Calculated properties

Calculations on the reaction Rh(CH2CHCHCH2)Cp(g) + 5/6 chd(g) → Rh(s) + 3/2 C6H6(g) + CpH(g) + 4/3 H2(g) (chd: 1,3-cyclohexadiene) with r²SCAN+rVV10//rev-vdW-DF2 (remark: this method missed its lab check, putting depositions too far uphill) yield an electronic reaction energy of -0.62 eV, a reaction free energy with each gas at 1 bar (200 °C) of -2.09 eV, a reaction free energy with each gas at 1 bar (300 °C) of -2.34 eV and a reaction free energy with each gas at 1 bar (400 °C) of -2.59 eV.
With r²SCAN+rVV10//rev-vdW-DF2, we obtain for the reaction Co(Me-amd)2(g) + 2 SiH4(g) → CoSi2(s) + HMe-amd(g) + CH3NCNCH3(g) + 1/2 C2H4(g) + 4 H2(g) (HMe-amd: N,N'-dimethylacetamidine, Me-amd: N,N'-dimethylacetamidinate) (remark: this method missed its lab check, putting depositions too far uphill) an electronic reaction energy of -1.01 eV, a reaction free energy with each gas at 1 bar (200 °C) of -3.13 eV, a reaction free energy with each gas at 1 bar (300 °C) of -3.54 eV and a reaction free energy with each gas at 1 bar (400 °C) of -3.95 eV.
With RPBE//rev-vdW-DF2, we obtain for the reaction Ru(CH2CHCHCH2)(PhEt)(g) + 24 N2O(g) → Ru(s) + 12 CO2(g) + 8 H2(g) + 24 N2(g) (PhEt: ethylbenzene) (remark: this method missed its lab check, putting depositions too far uphill) an electronic reaction energy of -56.53 eV, a reaction free energy with each gas at 1 bar (200 °C) of -71.65 eV, a reaction free energy with each gas at 1 bar (300 °C) of -74.29 eV and a reaction free energy with each gas at 1 bar (400 °C) of -76.99 eV.
Calculations on the reaction Ta(CH3O)5(g) + 2 SiH2Cl2(g) → TaSi2(s) + 5 CO(g) + 15/2 H2(g) + 4 HCl(g) with RPBE//rev-vdW-DF2 (remark: this method missed its lab check, putting depositions too far uphill) yield an electronic reaction energy of 11.83 eV, a reaction free energy with each gas at 1 bar (200 °C) of 1.67 eV, a reaction free energy with each gas at 1 bar (300 °C) of -0.05 eV and a reaction free energy with each gas at 1 bar (400 °C) of -1.77 eV.
Calculations on the reaction 3 MoCl4(g) + SiHCl3(g) + 7 H2(g) → Mo3Si(s) + 15 HCl(g) with r²SCAN+rVV10//rev-vdW-DF2 (remark: this method missed its lab check, putting depositions too far uphill) yield an electronic reaction energy of 3.48 eV, a reaction free energy with each gas at 1 bar (200 °C) of 1.12 eV, a reaction free energy with each gas at 1 bar (300 °C) of 0.62 eV and a reaction free energy with each gas at 1 bar (400 °C) of 0.13 eV.
With rev-vdW-DF2, we obtain for the reaction Ir(MeCp)(chd)(g) + 9/4 (CH3)3CNH2(g) → Ir(s) + 75/8 C2H4(g) + 9/4 HCN(g) (chd: 1,3-cyclohexadiene) (remark: this method missed its lab check, putting depositions too far uphill) an electronic reaction energy of 9.87 eV, a reaction free energy with each gas at 1 bar (200 °C) of 2.27 eV, a reaction free energy with each gas at 1 bar (300 °C) of 0.87 eV and a reaction free energy with each gas at 1 bar (400 °C) of -0.52 eV.
Calculations on the reaction ScCp3(g) + 6 Al(CH3)3(g) → Al3Sc(s) + 3 AlCp(g) + 18 CH3(g) with optB88-vdW//rev-vdW-DF2 (remark: this method missed its lab check, putting depositions too far uphill) yield an electronic reaction energy of 35.80 eV, a reaction free energy with each gas at 1 bar (200 °C) of 25.19 eV, a reaction free energy with each gas at 1 bar (300 °C) of 23.32 eV and a reaction free energy with each gas at 1 bar (400 °C) of 21.48 eV.
With RPBE//rev-vdW-DF2, we obtain for the reaction TiBr4(g) + 13/2 [Al(CH3)2Cl]2(g) + 13/2 H2(g) → Al3Ti(s) + 26/3 Al(CH3)3(g) + 4/3 AlBr3(g) + 13 HCl(g) (remark: this method missed its lab check, putting depositions too far uphill) an electronic reaction energy of 20.38 eV, a reaction free energy with each gas at 1 bar (200 °C) of 12.77 eV, a reaction free energy with each gas at 1 bar (300 °C) of 11.29 eV and a reaction free energy with each gas at 1 bar (400 °C) of 9.84 eV.